Calculated properties

C replacing O, plus added H, near the interface of an amorphous Al2O3 layer on amorphous In3GaZn2O8, depth in a-In3GaZn2O8 = 5.3 Å, relative to interface 1 by TASK (remark: one site in one model; one charge is only metastable; the passivant doesn't stay bonded at the defect; includes a wider rearrangement of the stack; an unsure charge correction; its depth differs with its charge; the same calculation in HSE06 missed its lab check) -> transition level above valence band of amorphous In3GaZn2O8 (+5/+4) 5.98 eV